First-principles data

| formula | space group | system | theory | remark | result | experiment |
|---|---|---|---|---|---|---|
| HfTiC2 | R-3m | -1.5% biaxial strain in the (0001) plane | PBE | - | N(E) within ~0.2 eV of E_F 0.149 states/eV per atom; strain energy per atom 8.950 meV/atom; direction-averaged in-plane stress σ_ip (positive for tension) -8.252 GPa | - |
| YGaS2H2 | No. 25 | on the lattice of YGaSe2H2 | PBE | - | N(E) within ~0.2 eV of E_F 0.422 states/eV per atom | - |
| HfTiTaN3 | No. 156 | - | LAK | - | N(E) within ~0.2 eV of E_F 0.352 states/eV per atom | - |
| AuCuSn2 | No. 51 | - | r2SCAN | - | N(E) within ~0.2 eV of E_F 0.344 states/eV per atom | - |
| Ni3CuBi2 | P-6m2 | on the lattice of Ni3CuIn2 | PBE | - | N(E) within ~0.2 eV of E_F 0.567 states/eV per atom | - |
| TaAsI | No. 156 | - | r2SCAN | - | N(E) within ~0.2 eV of E_F 0.653 states/eV per atom; mean carrier speed at the Fermi energy 4.218 10⁵ m/s | - |
| Zr6NiZn | No. 200 | - | PBE | - | N(E) within ~0.2 eV of E_F 1.289 states/eV per atom | - |
| Bi2FeAlO6 | No. 123 | - | LAK | - | N(E) within ~0.2 eV of E_F 0.076 states/eV per atom; DOS spin polarization near E_F -11.56 %; highest spin magnetic moment among all atomic sites 4.069 Bohr magnetons | - |
| CdSbSnBr | No. 59 | - | PBE | - | N(E) within ~0.2 eV of E_F 0.268 states/eV per atom | - |
| TaVS5 | I4mm | - | optB88-vdW | - | N(E) within ~0.2 eV of E_F 0.614 states/eV per atom | - |
| TiMoPt2Ni2 | No. 12 | - | PBE | - | N(E) within ~0.2 eV of E_F 0.795 states/eV per atom | - |
| Mn6IrNi | P-6m2 | - | PBE | - | N(E) within ~0.2 eV of E_F 0.829 states/eV per atom | - |
| Ru5Ir | No. 155 | -3% uniaxial strain along [11-20] | vdW-DF-C09 | - | N(E) within ~0.2 eV of E_F 0.820 states/eV per atom; strain energy per atom 21.17 meV/atom; applied uniaxial stress (σ > 0 for tension) -17.46 GPa | - |
| Ta4NbC5 | No. 187 | - | PBEsol | - | N(E) within ~0.2 eV of E_F 0.786 states/eV per atom; Hill shear modulus 137.9 GPa; Hill Young's modulus E_H 359.6 GPa; second-order elastic constant C11 521.0 GPa; second-order elastic constant C12 182.9 GPa; second-order elastic constant C13 150.5 GPa | - |
| CuPtSb | No. 216 | - | r2SCAN | - | N(E) within ~0.2 eV of E_F 0.437 states/eV per atom; mean carrier speed at the Fermi energy 9.314 10⁵ m/s; Hill shear modulus 8.66 GPa; Hill Young's modulus E_H 25.42 GPa; second-order elastic constant C11 138.4 GPa; second-order elastic constant C12 131.5 GPa | - |
| hcp Zn | - | - | LDA (VWN) | - | N(E) within ~0.2 eV of E_F 0.183 states/eV per atom; mean carrier speed at the Fermi energy 14.47 10⁵ m/s | - |
| Cd3B2Pb3C2 | P-6m2 | - | revPBE | - | N(E) within ~0.2 eV of E_F 0.405 states/eV per atom | - |
| Ni | - | - | PBEsol | - | N(E) within ~0.2 eV of E_F 1.635 states/eV per atom; mean carrier speed at the Fermi energy 2.901 10⁵ m/s; DOS spin polarization near E_F -79.17 %; highest spin magnetic moment among all atomic sites 0.685 Bohr magnetons | ordered moment = 0.6 μB (fcc, for Ni, 0 K, neutron diffraction) |
| D022-TiGa3 | - | - | PBE | - | N(E) within ~0.2 eV of E_F 0.375 states/eV per atom; mean carrier speed at the Fermi energy 5.392 10⁵ m/s | - |
| NbSiC2 | No. 156 | -1% biaxial strain in the (0001) plane | WC | - | N(E) within ~0.2 eV of E_F 0.414 states/eV per atom | - |
| Pb2GeSn | No. 160 | - | LDA | - | N(E) within ~0.2 eV of E_F 0.207 states/eV per atom; mean carrier speed at the Fermi energy 6.800 10⁵ m/s | - |
| VMoB4 | No. 47 | on the lattice of NbMoB4 | PBEsol | - | N(E) within ~0.2 eV of E_F 0.540 states/eV per atom | - |
| Ge2SbGaTe5 | P3m1 | -0.75% biaxial strain in the (0001) plane | rev-vdW-DF2 | - | N(E) within ~0.2 eV of E_F 0.317 states/eV per atom; strain energy per atom 0.753 meV/atom; direction-averaged in-plane stress σ_ip (positive for tension) -0.548 GPa | - |
| Si5C3Ge2 | No. 44 | +1% uniaxial strain along [001] | LDA | - | N(E) within ~0.2 eV of E_F 0.145 states/eV per atom | - |
| NiAgCu | No. 107 | at 3 GPa | vdW-DF-C09 | - | N(E) within ~0.2 eV of E_F 0.639 states/eV per atom; mean carrier speed at the Fermi energy 4.311 10⁵ m/s | - |
| Ag2In | No. 194 | - | PBE | - | N(E) within ~0.2 eV of E_F 0.226 states/eV per atom | - |
| WMoN2 | No. 25 | +0.75% uniaxial strain along [100] | PBE | - | N(E) within ~0.2 eV of E_F 0.538 states/eV per atom; mean carrier speed at the Fermi energy 5.306 10⁵ m/s; strain energy per atom 0.916 meV/atom; applied uniaxial stress (σ > 0 for tension) 3.840 GPa | - |
| FeNiB | No. 46 | +3.6% biaxial strain in the (001) plane | TPSS | - | N(E) within ~0.2 eV of E_F 0.569 states/eV per atom; DOS spin polarization near E_F -37.70 %; highest spin magnetic moment among all atomic sites 2.209 Bohr magnetons | - |
| BaWSb2 | No. 139 | - | PBEsol | doubtful | N(E) within ~0.2 eV of E_F 0.434 states/eV per atom | - |
| PdTe2 | P-3m1 | at 2 GPa | PBEsol | - | N(E) within ~0.2 eV of E_F 0.473 states/eV per atom; mean carrier speed at the Fermi energy 6.993 10⁵ m/s | - |
| Ir2Si | No. 194 | at 5 GPa | WC | - | N(E) within ~0.2 eV of E_F 0.477 states/eV per atom | - |
| NbZrO4 | P-4m2 | -2.4% biaxial strain in the (001) plane | PBEsol | - | N(E) within ~0.2 eV of E_F 0.652 states/eV per atom; strain energy per atom 24.58 meV/atom; direction-averaged in-plane stress σ_ip (positive for tension) -15.16 GPa | - |